Calculated properties

formula	functional	remark	result
a single Cu adatom on one layer of pseudomorphic Au on Ru(0001)	transition-state theory on PBEsol with r²SCAN+rVV10's prefactor	not checked against measurements; the added element's arrangement is assumed; only a scale, as the barrier is under 3 kT	rate per path of hopping in the easiest direction (250 °C) 2.1e+11 s⁻¹; rate per path of hopping in the easiest direction (400 °C) 3.5e+11 s⁻¹
single Ru adatom on Co(0001) with Bi in a quarter of its top layer	transition-state theory on RPBE	not checked against measurements; the adatom is metastable, as it's lower once it enters or rearranges the surface; the added element's arrangement is assumed	rate per path of hopping in the easiest direction (25 °C) 1100 s⁻¹; rate per path of hopping in the easiest direction (100 °C) 81000 s⁻¹; rate per path of hopping in the easiest direction (250 °C) 1.1e+07 s⁻¹; rate per path of hopping in the easiest direction (400 °C) 1.6e+08 s⁻¹
single Ru adatom on Cu(100) with Pd in a quarter of its top layer	transition-state theory on PBEsol with r²SCAN+rVV10's prefactor	not checked against measurements; the added element's arrangement is assumed	rate per path of hopping in the easiest direction (25 °C) 0.00011 s⁻¹; rate per path of hopping in the easiest direction (100 °C) 0.24 s⁻¹; rate per path of hopping in the easiest direction (250 °C) 1500 s⁻¹; rate per path of hopping in the easiest direction (400 °C) 200000 s⁻¹
single Mo adatom on a pseudomorphic Mo overlayer one atomic layer thick on W(110)	transition-state theory on r²SCAN+rVV10	not checked against measurements; the added element's arrangement is assumed	rate per path of hopping in the easiest direction (25 °C) 50 s⁻¹; rate per path of hopping in the easiest direction (100 °C) 6700 s⁻¹; rate per path of hopping in the easiest direction (250 °C) 1.8e+06 s⁻¹; rate per path of hopping in the easiest direction (400 °C) 4e+07 s⁻¹
a single Si adatom on bare Si(100), with buckled dimers (p(2×2))	transition-state theory on r²SCAN+rVV10	this method missed its lab check on barriers; the search for paths was incomplete; a saddle lies slightly off the traced path; probably depends on the cell's size	rate per path of hopping in the easiest direction (25 °C) 1.1 s⁻¹; rate per path of hopping in the easiest direction (100 °C) 410 s⁻¹; rate per path of hopping in the easiest direction (250 °C) 350000 s⁻¹; rate per path of hopping in the easiest direction (400 °C) 1.4e+07 s⁻¹
Mg_1 on Mo(110)	transition-state theory on PBEsol with r²SCAN+rVV10's prefactor	the same calculation in r2SCAN+rVV10 missed its lab check on barriers	rate per path of hopping in the easiest direction (25 °C) 2e+09 s⁻¹; rate per path of hopping in the easiest direction (100 °C) 8.6e+09 s⁻¹; rate per path of hopping in the easiest direction (250 °C) 4.5e+10 s⁻¹; rate per path of hopping in the easiest direction (400 °C) 1.1e+11 s⁻¹
W_1 on Rh(100)	transition-state theory on RPBE with r²SCAN+rVV10's prefactor	the same calculation in r2SCAN+rVV10 missed its lab check on barriers; the adatom is metastable, as it's lower once it enters or rearranges the surface	rate per path of hopping in the easiest direction (25 °C) 3.7e-14 s⁻¹; rate per path of hopping in the easiest direction (100 °C) 5.7e-09 s⁻¹; rate per path of hopping in the easiest direction (250 °C) 0.0046 s⁻¹; rate per path of hopping in the easiest direction (400 °C) 8.6 s⁻¹
a single Co adatom on bare TiN(111), ending in Ti	transition-state theory on RPBE with rev-vdW-DF2's prefactor	the same calculation in r2SCAN+rVV10 missed its lab check on barriers; functionals disagree on its spin; the slab's magnetism may be an artefact	rate per path of hopping in the easiest direction (25 °C) 1.1e+10 s⁻¹; rate per path of hopping in the easiest direction (100 °C) 3.3e+10 s⁻¹
single Ru adatom on Ta(110) with Pt in a quarter of its top layer	transition-state theory on RPBE with r²SCAN+rVV10's prefactor	not checked against measurements; the added element's arrangement is assumed	rate per path of hopping in the easiest direction (25 °C) 3.4e-05 s⁻¹; rate per path of hopping in the easiest direction (100 °C) 0.083 s⁻¹; rate per path of hopping in the easiest direction (250 °C) 600 s⁻¹; rate per path of hopping in the easiest direction (400 °C) 82000 s⁻¹
N_1 on Al(111)	transition-state theory on RPBE with r²SCAN+rVV10's prefactor	the same calculation in r2SCAN+rVV10 missed its lab check on barriers	rate per path of hopping in the easiest direction (25 °C) 1.0 s⁻¹; rate per path of hopping in the easiest direction (100 °C) 450 s⁻¹; rate per path of hopping in the easiest direction (250 °C) 490000 s⁻¹; rate per path of hopping in the easiest direction (400 °C) 2.3e+07 s⁻¹